At the transition-state theory on HSE06-D3(BJ)//r2SCAN+rVV10 level, the reaction [C4H9S]* + Ru(tmm)(CO)3 → [C4H9S]Ru(tmm)(CO)2* + CO (Ru(tmm)(CO)3 = tricarbonyl(trimethylenemethane)ruthenium) at a full inhibitor layer of butanethiol (bound by BuSH + OH* → C4H9S* + H2O; 5.2 per nm²) on amorphous InGaZnO4 with 6.9 OH per nm² (1.16 nm² cell, gas at 10 Pa) (remark: not checked against measurements; a higher saddle may lie on the way; from a constrained structure, not a true saddle; one patch of a glass that a learned potential made; the slab has a lower form; with estimated vibrations) shows a log10 of the net rate per site in s⁻¹, ignoring competing reactions (150 °C) of -33.3, a log10 of the net rate per site in s⁻¹, ignoring competing reactions (250 °C) of -27.1 and a log10 of the net rate per site in s⁻¹, ignoring competing reactions (350 °C) of -22.8.
According to LAK on r2SCAN geometries, an In atom (neighbours O at 2.03, 2.12, 2.24 and 2.25 Å; nearest metal Ga at 3.11 Å; 1.9 Å from the defect) at an O vacancy (charge +1; the missing O was bonded to 1 In and 1 Ga; nearest metals Ga at 1.9 Å, In at 1.9 Å, Ga at 2.7 Å, Zn at 3.0 Å and Ga at 3.6 Å) in amorphous In-Ga-Zn oxide (In:Ga:Zn = 1:4:1) (remark: a learned potential made the glass; this form is never the stable one in HSE06) has a net s spin on the atom (in its PAW sphere) of 0.058 electrons, a net p spin on the atom (in its PAW sphere) of 0.059 electrons and a net d spin on the atom (in its PAW sphere) of 0.008 electrons.
According to RPBE//rev-vdW-DF2, Ni(cyclo[C(CHCH3)CHCHCHCH])(EtCp) adsorbed on Ni-terminated δ-Ni2Si(100) (axes b < a < c) (remark: the same calculation in rev-vdW-DF2 missed its lab check) has a formation energy (against Ni(s), CH4(g) and H2(g)) of 15.60 eV.
At the transition-state theory on r2SCAN+rVV10 with RPBE's prefactor level, a single Ru adatom on the Co_0.75Sb_0.25 top layer of Co(0001) (remark: not checked against measurements; the adatom is metastable, as it's lower once it enters or rearranges the surface; the added element's arrangement is assumed; the prefactor is assumed, and may be tenfold off) shows a rate per path of exchange with a surface atom (25 °C) of 0.00082 s⁻¹, a rate per path of exchange with a surface atom (100 °C) of 0.96 s⁻¹, a rate per path of exchange with a surface atom (250 °C) of 3000 s⁻¹ and a rate per path of exchange with a surface atom (400 °C) of 260000 s⁻¹.
According to r2SCAN meta-GGA, O interstitial at the (101)[010] symmetric tilt GB in θ-CuAl2 (one solute atom per 0.92 nm²) (remark: not checked against measurements; a lower structure of the clean boundary exists) has a Rice-Wang change in the work of separation per solute atom (negative if embrittling) (solute at its most stable site on either fracture surface) of 0.44 eV, a change in the work of separation per area (solute at its most stable site on either fracture surface) of 0.08 J/m² and a free-surface segregation energy from an interstitial site in bulk CuAl2 (negative if bound) (solute at its most stable site on either fracture surface) of -0.10 eV.
According to DFT (PBEsol), atomic hydrogen adsorbed on the (111) surface of Cu (Fm-3m) (unreconstructed, with the A step (close-packed, with a square microfacet), on the vicinal (557) surface with terraces 12.4 Å wide, one H per 7.6 Å of step, with H at the step, in an hcp hollow, bonded to 2 Cu of the step's edge and 1 Cu of the terrace) (remark: converged only to about 0.04 eV) has a change in the work function from the clean surface's of 0.08 eV.
According to r2SCAN on r2SCAN+rVV10 geometries, a C atom (bonded to 2 C and O, and to Al of the surface) of intact adsorbed acetylacetone (enol) on Al(111) (clean surface) (coverage 0.91 per nm²) has a Bader charge of C (ground state) of -0.19 e, a Bader charge of C (with the core hole, counting its charge) of -0.83 e and an adsorbate's gain of Bader electrons with the core hole (which overstates the charge transfer) of 0.51.
According to PBE0-D3(BJ)//ωB97X-D3(BJ), the gas-phase dissociative electron attachment e⁻ + RhCp(CO)(N2) → RhCp(N2)⁻ + CO (remark: not checked against measurements) has a thermochemical threshold energy at 0 K of 1.11 eV.
According to binary-encounter-Bethe (BEB) theory on Hartree-Fock orbitals with an ωB97M-V threshold, gaseous Ru(OMe) (name: methoxoruthenium) (remark: not checked against measurements; Hartree-Fock's electronic state may differ from DFT's) has a peak total electron-impact ionization cross section of 11.0 Å² and an electron energy at the peak of the ionization cross section of 78 eV.
According to optB88-vdW//r2SCAN+rVV10, the reaction APTES → Si(OEt)2(C3H8N)* + OEt* (APTES = (3-aminopropyl)triethoxysilane) on clean (100)-oriented TiN surface (1.16 nm² cell) (remark: r2SCAN+rVV10 missed its lab check on barriers; crowded by its periodic images) has an activation barrier (from the adsorbed state) of 0.74 eV and a transition-state energy (relative to the separated reactants) of -2.06 eV.
According to PBEsol on r2SCAN geometries, gold diffusing by the vacancy mechanism in titanium aluminum nitride (TiAlN$_2$) (I4$_1$/amd, No. 141) (atomically ordered alloy, impurity substituting for nitrogen and paired with a vacant nitrogen site) (remark: not checked against measurements; activation energies built on it missed their lab check) has a migration barrier (within the (001) plane) of 3.48 eV, a upper bound on the migration barrier (in all three dimensions) of 3.99 eV and a top of the highest hop in which the guest moves (above the lowest guest-vacancy pair) of 1.88 eV.
At the ωB97M-V//r2SCAN+rVV10 level, the reaction [C2H3O2]* + Hf(MeCp)2Me2 → Me* + [C2H3O2]Hf(MeCp)2Me (Hf(MeCp)2Me2 = dimethylbis(methylcyclopentadienyl)hafnium) at a full inhibitor layer of acetic acid (bound by AcOH + NH2* → C2H3O2* + NH3; 4.3 per nm²) on a-Si3N4 slab terminated by NH2 (4.3 nm⁻²) and NH (4.3 nm⁻²) (1.16 nm² cell) (remark: not checked against measurements; an unconfirmed saddle; its edge-sharing tetrahedra may be unusually reactive; one patch of a glass that a learned potential made; the slab has a lower form) shows a transition-state energy (relative to the separated reactants) of 1.34 eV and an activation barrier (from the adsorbed state) of 2.42 eV.
According to LC-ωPBE-D3(BJ)/SMD//B3LYP-D4, the aqueous oxidation of the Si-Si bond of Si(BH3⁻)(SiH3)(OH)-SiH3 (a cluster model of silicon with boron) by HO2⁻ (3 further explicit waters, etchant at 1 mol/L, multistep oxidation) (remark: this method missed its lab check; the change with temperature is unreliable; continuum solvation is poor at so high a charge) has a log10 of the Eyring rate per bond in s⁻¹ (80 °C, 1 mol/L of etchant) of -1.1.
According to rev-vdW-DF2, *MoOCl4 + *H → *MoOCl3 + *HCl on MoSi2(10-11) (hexagonal, Si-terminated) (remark: this method missed its lab check; only an estimate, as no saddle converged) has an activation barrier from the separately adsorbed reactants of 1.85 eV.
At the DD-PBE0 level, substitutional F at the O site in a-InGaZnO with In:Ga:Zn = 2:1:1 (at an O site originally bonded to Ga at 1.83 Å, Ga at 1.88 Å, In at 2.12 Å) (remark: a learned potential made the glass; not checked against measurements; one site in one model) shows a transition level below conduction band (+1/-1) of -0.51 eV.
According to DFT (PBEsol), Ta5Ge3B (P63/mcm) (r2SCAN structure) has a product ρλ of resistivity and mean free path (constant mean free path, along a) of 19.2 ×10⁻¹⁶ Ω m², a product ρλ of resistivity and mean free path (constant mean free path, along c) of 12.3 ×10⁻¹⁶ Ω m² and a product ρλ of resistivity and mean free path (constant mean free path, from the conductivity's mean over directions) of 16.1 ×10⁻¹⁶ Ω m².
According to rev-vdW-DF2//r2SCAN+rVV10, the reaction SiH4(g) → SiH3* + H* (dissociative adsorption) at the two atoms of one dimer (bare Si and bare Si) on clean Si(001)-2×1 (2.36 nm² cell) (remark: r2SCAN+rVV10 missed its lab check on barriers) has an activation barrier (from the adsorbed state) of 0.30 eV, a transition-state energy (relative to the separated reactants) of -0.06 eV and a reverse barrier of 1.93 eV.
At the ωB97X-D3(BJ) level, gaseous NbF5(C2H4)⁻ (doublet, anion of: (ethylene)pentafluoroniobium) shows a zero-point energy of 1.742 eV.
According to DD-RSH-CAM, the B_Si defect in ordered Ge0.25Si0.75 (P-4m2) (an ordered alloy, on the 1c site with 4 Si neighbours at a mean 2.36 Å) (remark: this method missed its lab check) has a highest stable charge of 0.00 e and a lowest stable charge of -1 e.
According to LAK on r2SCAN geometries, an In atom (bonded to 6 O; to 5 O without the defect; 2.58 Å from the defect) at interstitial H (charge +1; as a hydroxyl; nearest metals In at 2.5 Å, In at 2.6 Å, In at 2.7 Å, In at 2.7 Å and In at 2.7 Å) in amorphous In2O3 (remark: such values missed their lab check, which had only other elements; a learned potential made the glass) has a quadrupole coupling C_Q of ¹¹⁵In of 111 MHz.
According to HISS + transition-state theory with a kT/h prefactor, a near-interface Ga dangling bond backed by three N, SiO2 on the polar faces of GaN (0.7 Å into the GaN from interface 1, the Ga face, (0001), of GaN against SiO2, total charge 0, reaction: among the atoms of Ga• + HF, a step that breaks N-Ga, Ga-F and O-H and forms Ga-H, Ga-F and Ga-O) (remark: one path at one site in one model; a more direct path may be much lower; more than one step, with one saddle converged; not checked against measurements) has a log10 of the zero-point-corrected forward rate per second (at 125 °C) of -10.0, a log10 of the zero-point-corrected forward rate per second (at 400 °C) of -0.4, a log10 of the zero-point-corrected reverse rate per second (at 125 °C) of 5.0 and a log10 of the zero-point-corrected reverse rate per second (at 400 °C) of 8.5.
According to scalar-relativistic CCSD(T), a neutral Br atom interacting with a neutral Ta atom in vacuum (lowest electronic state found, head-on collision, by centre-of-mass energy) (remark: not checked against measurements; lacks spin-orbit coupling, which matters here; less sure, as one determinant describes the pair poorly) has a distance of closest approach (at 1 eV) of 1.860 Å, a distance of closest approach (at 3 eV) of 1.792 Å and a distance of closest approach (at 10 eV) of 1.643 Å.
At the HSE06+rVV10 on r2SCAN+rVV10 geometries level, one Sb atom on a free-standing 1H-WS2 sheet missing one complete WS_6 trigonal prism (where it lands, in a periodic sheet of 74 atoms) shows a highest filled level relative to the vacuum (on the atom's side) of -5.82 eV and a lowest empty level relative to the vacuum (on the atom's side) of -5.35 eV.
According to scalar-relativistic r2SCAN, a neutral Cl atom interacting with a neutral Sc atom in vacuum (lowest electronic state found, classical scattering by the repulsive part of the potential, Sc striking Cl at rest, by laboratory energy) (remark: not checked against measurements) has a nuclear stopping cross section (at 227 eV) of 378 eV Å², a nuclear stopping cross section (at 680 eV) of 660 eV Å², a nuclear stopping cross section (at 2268 eV) of 1020 eV Å² and a nuclear stopping cross section (at 6804 eV) of 1340 eV Å².
According to r2SCAN+rVV10, the (110) surface of tetragonal (P42/nmc) ZrO2 (indexed on the primitive cell, with water at a chemical potential of -1.0 eV from a free molecule's energy at 0 K, lowest termination found) (remark: not checked against measurements) has a water coverage of 7.6 H2O per nm².
At the PBE0-D3(BJ)/SMD//B3LYP-D4 with 12 explicit outer waters level, the aqueous half-reaction [WO(OH)2(H2O)3]²⁺ + e⁻ ⇌ [WO(OH)2(H2O)3]⁺ (remark: the method's mean absolute error on like measurements is 0.19 V) shows a standard reduction potential vs SHE of -0.05 V.
At the r2SCAN+rVV10 level, planar-constrained hexagonal h-Al0.67Sc0.33N with 8.33% of the cations replaced by Y (clamped to the wurtzite phase's (0001) plane at +1% biaxial strain, one quasi-random Al28Sc16Y4N48 cell) shows a volume per cation site of 22.11 Å³, a c/a ratio of 1.347 and a mean in-plane stress (positive if tensile) of -16.7 GPa.
At the DFT-LDA level, layered hexagonal (held flat) GaN with Sc on 16.7% of the cation sites (clamped to the wurtzite phase's (0001) plane at +1% biaxial strain, one quasi-random Ga40Sc8N48 cell) (remark: not checked against measurements) shows an energy relative to the wurtzite film of 388.1 meV per formula unit.
According to r2SCAN meta-GGA, calcium palladium phosphide (CaPd2P2) (I4/mmm) (remark: not checked against measurements) has a share of the projected density of states at the Fermi level (Ca s orbitals) of 1 %, a share of the projected density of states at the Fermi level (Ca p orbitals) of 1 %, a share of the projected density of states at the Fermi level (Ca d orbitals) of 6 %, a share of the projected density of states at the Fermi level (Pd s orbitals) of 3 %, a share of the projected density of states at the Fermi level (Pd p orbitals) of 4 % and a share of the projected density of states at the Fermi level (Pd d orbitals) of 40 %.
At the G₀W₀@r2SCAN + r2SCAN relaxation energies level, the Cu_i defect in bixbyite Y2O3 (remark: a lower state may be missing; the guest may have taken a host atom's site; less sure for a partly filled d or f shell; the carriers may be the host's own; the host's gap may be too narrow; not converged with the cell's size; not checked against measurements) shows a transition level above valence band (+1/-1) of 4.89 eV.
According to r2SCAN-D4//ωB97X-D3(BJ), the gas-phase dissociative ionization e⁻ + HfCl3(OSiMe3) → HfCl3 + OSiMe3⁺ (rearranged) + 2 e⁻ (remark: not checked against measurements) has a thermochemical threshold energy at 0 K of 12.16 eV.
According to transition-state theory on r2SCAN+rVV10, bis(ethylcyclopentadienyl)ruthenium adsorbed on a full inhibitor layer of butanethiol (bound by BuSH + OH* → C4H9S* + H2O; 2.7 per nm²) on amorphous TiO2 surface bearing 4.1 OH groups per nm² (1.46 nm² cell) (remark: not checked against measurements; one patch of a glass that a learned potential made; with estimated vibrations) has a Arrhenius activation energy of molecular desorption (250 °C) of 0.73 eV, a log10 of the prefactor of molecular desorption in s⁻¹ (250 °C) of 18.2, a log10 of the rate constant of molecular desorption in s⁻¹ (150 °C) of 9.5, a log10 of the rate constant of molecular desorption in s⁻¹ (250 °C) of 11.2 and a log10 of the rate constant of molecular desorption in s⁻¹ (350 °C) of 12.3.